Q: What does HSE06 give for Ga4 O7 Sr1 (space group C2/c)?
A: The minimum optical phonon frequency ω_min at the Γ point (imaginary modes negative) is 76.05 1/cm.

Q: What does rMS-RPBEl give for Mg1 Sn1 (space group P-6m2) (remark: doubtful)?
A: The avg. Fermi velocity vF is 12.63 10⁵ m/s.

Task: estimate the r2SCAN result for Be3 Mg1 Te4 (space group P-43m) (remark: without LO-TO splitting).
Answer: highest optical phonon frequency at Γ 478 1/cm

Task: estimate the r2SCAN result for Mg2 Pd3 Zn1 (space group P4/mmm).
Answer: bulk resistivity at room temperature 4 μΩ-cm

Task: estimate the PET-OMat-S (machine-learned potential) result for P2 Si1 Sr1 (space group I-42d).
Answer: heat of formation -0.7 eV/atom

Task: estimate the r2SCAN result for Cu2 Ni1 Pt1 (space group I-4m2).
Answer: V/N 12 Å^3/atom

Q: What does PET-OMAD-S (machine-learned potential) give for ordered Hg0.25Zn0.75S (space group Cm)?
A: The V/N is 21 Å^3/atom.

Task: estimate the PBEsol result for I2 O4 Pb3 Te1 (space group Amm2).
Answer: conduction-band effective mass 0.36 m_0

Task: estimate the r2SCAN result for ordered Mg0.75Zn0.25O (space group Pmm2) (+1.5% equibiaxial strain in (001)).
Answer: V/N 11 Å^3/atom

Q: What does PBEsol give for CsKRbLaI6 (space group R3)?
A: The elastic tensor component C44 is 2.96 GPa, the maximum zone-centre phonon frequency ω_max of the modelled cell is 134.4 1/cm, the excess enthalpy over a mechanical mixture of R3 CsRb2LaI6 and R3 CsK2LaI6 is -1.222 meV per atom, the VRH Poisson's ratio is 0.367, the longitudinal sound speed in the polycrystalline material is 1.691 km/s and the aggregate shear-wave velocity VS is 0.774 km/s.

Q: What does PET-OMat-S (machine-learned potential) give for Ca6 O8 Pt1 (space group Fm-3m)?
A: The V/N is 14 Å^3/atom.

Task: estimate the PET-OMat-S (machine-learned potential) result for Co1 Ni3 Pd2 Pt2 (space group C2/m).
Answer: heat of formation 0.0 eV/atom

Q: What does PBEsol give for Ga2Al2BP5 (space group R3m)?
A: The elastic tensor component C13 is 49.76 GPa, the elastic tensor component C33 is 208.4 GPa, the elastic tensor component C44 is 47.38 GPa, the VRH Poisson's ratio is 0.261, the Vickers hardness predicted by an empirical model is 8.011 GPa and the longitudinal sound speed in the polycrystalline material is 7.139 km/s.

Task: estimate the HISS result for Be1 S5 Zn4 (space group I-4m2).
Answer: conduction-band effective mass 0.25 m_0

Task: estimate the r2SCAN-L result for V2Fe (space group P-3m1).
Answer: average DOS within approximately ±0.2 eV of the Fermi level 0.532 states/eV per atom

Task: estimate the PBEsol result for Au3 F2 S1 (space group Immm).
Answer: density ρ 10.89 g/cm³, avg. NN distance rNN 2.248 angstrom and average nearest-neighbor distance around Au (CN = 2) 2.248 angstrom